First-principles data

Calculations on polar orthorhombic HfO₂ (space group Pca2_1) with 6.25% of the cations replaced by Sc and 6.25% by P (cell and ions relaxed to zero stress, single Hf₂₈Sc₂P₂O₆₄ SQS cell, single-domain state, 1 along the long axis, 3 along P measured from the fluorite phase) with PBEsol (remark: not checked against measurements) yield a piezoelectric constant d33,f of a clamped film (along c) of -3.85 pm/V.